First-principles data

trigonal Al2NP (No. 156), (11-20)-oriented surface, d_slab = 3.4 Å | hybrid DFT (HSE06) | ionization energy: 6.40 eV
Cd3HgCl5Br3 (Cm), sheet, 1 layer | PBE+D3(BJ) | ionization energy: 7.38 eV